DFT results

Stillinger-Weber (force field) run on Cd5S3Te2 in #44 finished: bulk modulus B_0 = 52 GPa
TPSSh run on Ag2InAlS2TeSe in P1 finished: theoretical smallest valence-to-conduction band gap at the same k-point = 1.532 eV
DFT (PBEsol) run on ZnCuIrRu in #216, on the lattice of FeIrCuZn finished: theoretical E_gap = 0.00 eV
GAM run on Sn2Mn3Se2 in #166 finished: total magnetic moment per atom = 1.11 μB per atom